[PBE0-D3(BJ)//ωB97X-D3(BJ)] gas-phase ion-pair formation e⁻ + Ru(allyl)I(CO)3 → RuI(CO)3⁻ + allyl⁺ + e⁻ (remark: not checked against measurements): thermodynamic threshold energy at 0 K = 7.80 eV
[PBE0-D3(BJ)//ωB97X-D3(BJ)] gas-phase dissociative electron attachment e⁻ + InMe(OSiH3) → In(OSiH3) + CH3⁻ (remark: not checked against measurements): thermodynamic threshold energy at 0 K = 0.65 eV
[r2SCAN-D4//ωB97X-D3(BJ)] the gas-phase dissociative electron attachment e⁻ + AsFBr2 → AsBr2 + F⁻ (remark: not checked against measurements): thermodynamic threshold energy at 0 K = 1.12 eV
[ωB97M-V//ωB97X-D3(BJ)] gas-phase electron–HfH₂Cl collision process yielding the HfHCl⁺ fragment ion, a neutral H atom and 2 free electrons (remark: not checked against measurements): thermodynamic threshold energy at 0 K = 10.37 eV
[r2SCAN-D4//ωB97X-D3(BJ)] H⁻ + Se(SiH₃)⁺ ion-pair channel of gas-phase SeH(SiH₃) under electron impact (remark: not checked against measurements): thermodynamic threshold energy at 0 K = 11.65 eV
[CCSD(T)//ωB97X-D3(BJ)] gas-phase ion-pair formation e⁻ + BCl2(NMe2) → BCl2⁺ + NMe2⁻ + e⁻ (remark: not checked against measurements): thermodynamic threshold energy at 0 K = 12.23 eV
[ωB97M-V//ωB97X-D3(BJ)] the gas-phase dissociative electron attachment e⁻ + AlMe2(OSiMe3) → AlMe(OSiMe3)⁻ + CH3 (remark: not checked against measurements): thermodynamic threshold energy at 0 K = 2.42 eV
[r2SCAN-D4//ωB97X-D3(BJ)] gas-phase electron–WOBr collision process yielding the WBr⁺ fragment ion, a neutral O atom and 2 free electrons (remark: not checked against measurements): thermodynamic threshold energy at 0 K = 15.49 eV
[PBE0-D3(BJ)//ωB97X-D3(BJ)] the gas-phase dissociative ionization e⁻ + Ba(OH)2 → Ba(OH) + OH⁺ + 2 e⁻ (remark: not checked against measurements): thermodynamic threshold energy at 0 K = 17.29 eV
[B2GP-PLYP-D3(BJ)//ωB97X-D3(BJ)] dissociative electron capture by gaseous ReF₂ to give ReF⁻ and atomic fluorine (remark: not checked against measurements): thermodynamic threshold energy at 0 K = 4.13 eV
[PBE0-D3(BJ)//ωB97X-D3(BJ)] S⁺ fragment ion production via e⁻ + IrS₃ → IrS₂ + S⁺ + 2e⁻ in the gas phase (remark: not checked against measurements): thermodynamic threshold energy at 0 K = 14.31 eV
[r2SCAN-D4//ωB97X-D3(BJ)] gas-phase dissociative ionization e⁻ + HfCp2Cl → HfCp2 + Cl⁺ + 2 e⁻ (remark: not checked against measurements; a ground state's spin is unsure): thermodynamic threshold energy at 0 K = 18.44 eV
[ωB97M-V//ωB97X-D3(BJ)] the gas-phase ion-pair formation e⁻ + VOBr2 → VOBr⁺ + Br⁻ + e⁻ (remark: not checked against measurements): thermodynamic threshold energy at 0 K = 8.74 eV
[r2SCAN-D4//ωB97X-D3(BJ)] gas-phase dissociative ionization e⁻ + SiMe(NH2)3 → Si(NH2)3⁺ + CH3 + 2 e⁻ (remark: not checked against measurements): thermodynamic threshold energy at 0 K = 9.13 eV
[B2GP-PLYP-D3(BJ)//ωB97X-D3(BJ)] reaction CF₃CH₂CH₃(g) + e⁻ → CF₃(g) + C₂H₅⁺(g) + 2e⁻, parent molecule: 1,1,1-trifluoropropane (remark: this method's mean absolute error is over its lab check's limit): thermodynamic threshold energy at 0 K = 12.29 eV
[B2GP-PLYP-D3(BJ)//ωB97X-D3(BJ)] dissociative electron capture by gaseous MgBr(NH₂) to give Mg(NH₂)⁻ and atomic bromine (remark: not checked against measurements): thermodynamic threshold energy at 0 K = 3.23 eV
[PBE0-D3(BJ)//ωB97X-D3(BJ)] PCl₂⁻ + SH channel of dissociative attachment to PCl₂(SH) in the gas phase (remark: not checked against measurements): thermodynamic threshold energy at 0 K = 1.13 eV
[B2GP-PLYP-D3(BJ)//ωB97X-D3(BJ)] gas-phase dissociative ionization e⁻ + BCl2(acac) → BCl2⁺ + acac + 2 e⁻, acac: acetylacetonato (remark: not checked against measurements): thermodynamic threshold energy at 0 K = 13.08 eV
[CCSD(T)//ωB97X-D3(BJ)] dissociative electron capture by gaseous WF₄Cl to give WF₃Cl⁻ and atomic fluorine (remark: not checked against measurements): thermodynamic threshold energy at 0 K = 2.35 eV
[ωB97M-V//ωB97X-D3(BJ)] gas-phase dissociative ionization e⁻ + AlMeBr2 → AlBr2 + CH3⁺ + 2 e⁻ (remark: not checked against measurements): thermodynamic threshold energy at 0 K = 13.31 eV
[PBE0-D3(BJ)//ωB97X-D3(BJ)] reaction Ru(CO)₂(PF₃)(g) + e⁻ → Ru(CO)(PF₃)(g) + CO⁺(g) + 2e⁻ (remark: not checked against measurements; a ground state's spin is unsure): thermodynamic threshold energy at 0 K = 15.80 eV
[r2SCAN-D4//ωB97X-D3(BJ)] the gas-phase dissociative ionization e⁻ + AlH2(OSiH3) → AlH(OSiH3) + H⁺ + 2 e⁻ (remark: not checked against measurements): thermodynamic threshold energy at 0 K = 17.01 eV
[r2SCAN-D4//ωB97X-D3(BJ)] H⁺ fragment ion production via e⁻ + GaH(OH)₂ → Ga(OH)₂ + H⁺ + 2e⁻ in the gas phase (remark: not checked against measurements): thermodynamic threshold energy at 0 K = 16.84 eV
[B2GP-PLYP-D3(BJ)//ωB97X-D3(BJ)] gas-phase dissociative electron attachment e⁻ + Ru(MeCp)(NH2) → Ru(NH2)⁻ + MeCp (remark: not checked against measurements; a ground state's spin is unsure): thermodynamic threshold energy at 0 K = 4.15 eV
[B2GP-PLYP-D3(BJ)//ωB97X-D3(BJ)] the gas-phase dissociative ionization e⁻ + SiH3SiH → Si(SiH3)⁺ + H + 2 e⁻ (remark: not checked against measurements): thermodynamic threshold energy at 0 K = 10.70 eV
[ωB97M-V//ωB97X-D3(BJ)] gas-phase dissociative electron attachment e⁻ + SiH2(SMe2) → SiH(SMe2)⁻ + H (remark: not checked against measurements): thermodynamic threshold energy at 0 K = 2.85 eV
[PBE0-D3(BJ)//ωB97X-D3(BJ)] gas-phase ion-pair formation e⁻ + SiF3(NMe2) → SiF2(NMe2)⁺ + F⁻ + e⁻ (remark: not checked against measurements): thermodynamic threshold energy at 0 K = 10.68 eV
[CCSD(T)//ωB97X-D3(BJ)] the gas-phase dissociative electron attachment e⁻ + LaCl2I → LaCl2 + I⁻ (remark: not checked against measurements): thermodynamic threshold energy at 0 K = 0.87 eV
[CCSD(T)//ωB97X-D3(BJ)] reaction SiF₃(NH₃)(g) + e⁻ → SiF₃(g) + NH₃⁺(g) + 2e⁻ (remark: not checked against measurements): thermodynamic threshold energy at 0 K = 10.53 eV
[CCSD(T)//ωB97X-D3(BJ)] dissociative electron capture by gaseous InBr₂ to give InBr⁻ and atomic bromine (remark: not checked against measurements): thermodynamic threshold energy at 0 K = 0.81 eV
[r2SCAN-D4//ωB97X-D3(BJ)] gas-phase electron–TaS₂ collision process yielding the TaS⁺ fragment ion, a neutral S atom and 2 free electrons (remark: not checked against measurements; a ground state's spin is unsure): thermodynamic threshold energy at 0 K = 12.90 eV
[B2GP-PLYP-D3(BJ)//ωB97X-D3(BJ)] gas-phase dissociative electron attachment e⁻ + InCl(OMe) → InCl + OCH3⁻ (remark: not checked against measurements): thermodynamic threshold energy at 0 K = -0.50 eV